Computed values

As7 K2 Ni12 in P-6, #174, (11-20)-oriented surface, no spin; GGA-PBEsol (remark: perhaps lowered by a distortion); surface formation energy: 0.86 J/m2